DFT results

* Sn4PtS9Se in P3m1, No. 156, neutral vacancy on the tin sublattice (site 3 of 4), supercell size: 45 atoms: r2SCAN+D3(BJ) theoretical widest gap in the density of states around EF 0.300 eV, theoretical E_gap (HOMO-LUMO) 0.300 eV
* SrRh4Si3 in P4/mmm, No. 123, neutral vacancy on the strontium sublattice, 32-atom simulation cell, with respect to the elemental phases: r²SCAN formation energy E_f 3.63 eV
* Ag5InSn in P4/mmm, No. 123: r²SCAN lattice constant a 4.169 angstrom, c-axis lattice parameter 8.122 angstrom
* Hf2NbVN4 in Cm, (010) surface, 7.8 Å film: PBEsol vacuum work function 3.67 eV
* (1 0 0) MgNb2Ir2 surface in P4/mbm, No. 127, 3.8-Å-thick slab: HSE06 DOS within ~0.2 eV of EF 0.921 states/eV per atom
* (1 0 0) CaHfIr surface in P4/nmm, No. 129, 9.0-Å-thick slab: HSE06 DOS within ~0.2 eV of EF 0.602 states/eV per atom
* MoAs2 in C2/m, (010) surface, 9.8 Å film: HSE06 theoretical bandgap 0.00 eV [expt.: bulk MoAs2 (C2/m): band gap 0 eV (a metal, no gap)]
* (0 1 0) CoNi2Te2 surface in Ibam, No. 72, 20.7-Å-thick slab: r2SCAN+rVV10 (remark: doubtful: it includes the strain energy of another functional's geometry) γ_surf 0.63 J/m2
* ordered RbKZnSi0.5Ge0.5 in Amm2, No. 38: PBEsol E_form -0.05 eV atom⁻¹
* (1 1 0) Rh5Pt3 surface in P4/mmm, No. 123, 7.7-Å-thick slab: optB88-vdW (remark: doubtful: it includes the strain energy of another functional's geometry) γ_surf 2.44 J/m2
* Ru2Ir9Ni in P4/mmm, neutral Ni-on-Ru antisite, 48-atom cell: r²SCAN DOS within ~0.4 eV of EF 0.997 states/eV per atom
* chalcopyrite CuAlSe2 in I-42d, Ni substituting for Cu, 25% Ni: HSE06 theoretical widest gap in the density of states around EF 2.007 eV, theoretical E_gap (HOMO-LUMO) 2.007 eV, total magnetic moment per cell 1 Bohr magnetons, highest spin magnetic moment among all atomic sites 0.947 Bohr magnetons [expt.: undoped CuAlSe2 (I-42d): band gap 2.72 eV (298 K, direct)]
* BaLaMn2S5 in P4/mmm, No. 123, iodine dopant on a sulfur site (site 2 of 2), 1 in every 20 substituted: r²SCAN (remark: not the ground state) spin polarization around the Fermi energy 99.07 %, total magnetic moment per cell 37 Bohr magnetons, highest spin magnetic moment among all atomic sites 4.194 Bohr magnetons
* InAs, tungsten dopant on an indium site, 1 in every 16 substituted: r²SCAN theoretical E_gap (HOMO-LUMO) 0.000 eV
* MgYPdAu, (110) film, about 12 Å thick: r²SCAN vacuum work function 3.37 eV
* ordered ZnSe0.75Te0.25 in Pmm2, No. 25, neutral hydrogen in an interstitial position, supercell size: 32 atoms: r2SCAN+D3(BJ) maximum host-atom displacement 0.319 angstrom
* (11-20) Bi2Sb2Te3 surface in R-3m, No. 166, 10.9-Å-thick slab: HISS theoretical bandgap 0.00 eV
* (11-20) Ca2AgAuAs2 surface in P-6m2, No. 187, 8.8-Å-thick slab: MS0 electron affinity 3.49 eV
* ZrCl2I2 in C2/c, No. 15: r2SCAN+D3(BJ) E_form -1.73 eV atom⁻¹
* Cs2SnHgBr6 in Fm-3m, No. 225, neutral tin interstitial, supercell size: 40 atoms: BLYP (remark: doubtful: the moment doesn't fit the electron count, so bands are partly filled on this k-mesh) theoretical E_gap (HOMO-LUMO) 0.000 eV
* Ti2In in I4/mmm, No. 139, zirconium dopant on a titanium site, 1 in every 18 substituted: r²SCAN substitution energy 0.14 eV
* MgSc2Au4Al in R-3m, No. 166, neutral vacancy on the scandium sublattice, 32-atom simulation cell, with respect to the elemental phases: mBEEF (remark: doubtful: it includes the strain energy of another functional's geometry) formation energy E_f 2.93 eV
* Ca2Mg3Au2Ga in Cm: PBEsol DOS within ~0.4 eV of EF 0.483 states/eV per atom
* Sr2Bi2O5 in Pnma, No. 62, cadmium dopant on a bismuth site (site 2 of 2), 1 in every 8 substituted: r²SCAN total magnetic moment per cell 0.949 Bohr magnetons, highest spin magnetic moment among all atomic sites 0.358 Bohr magnetons
* (0 0 1) RuInO4 surface in P2/c, No. 13, 7.8-Å-thick slab: HSE06 (remark: not the ground state) highest spin magnetic moment among all atomic sites 1.709 Bohr magnetons
* (1 1 0) AuAg4 surface in I4/mmm, No. 139, 4.1-Å-thick slab: HSE06 (remark: doubtful: it includes the strain energy of another functional's geometry) γ_surf 0.89 J/m2
* (11-20) NiPtBi2 surface in P-3m1, No. 164, 4.3-Å-thick slab: r2SCAN+rVV10 DOS within ~0.2 eV of EF 0.489 states/eV per atom
* Eu2PBr in R-3m, (11-20) surface, 4.2 Å film: PBEsol mean nearest-neighbour (NN) spacing 2.796 angstrom, height difference between the highest and lowest nuclei in the film 2.418 angstrom, closest atom–atom distance 2.742 angstrom
* Cd4Hg2SeSTe4 in C222: SG4 E_form -0.31 eV atom⁻¹
* CuNiO2 in C2/m, No. 12: r2SCAN+rVV10 (remark: doubtful) highest spin magnetic moment among all atomic sites 1.550 Bohr magnetons
* Pd6SiSb2 in P31m, No. 157, bismuth dopant on an antimony site, 1 in every 12 substituted: rMS-RPBEl DOS within ~0.4 eV of EF 0.333 states/eV per atom
* (1 0 0) NiAu surface in P4/nmm, No. 129, 11.3-Å-thick slab: r²SCAN DOS within ~0.2 eV of EF 0.632 states/eV per atom, spin polarization around the Fermi energy -49.51 %, highest spin magnetic moment among all atomic sites 0.963 Bohr magnetons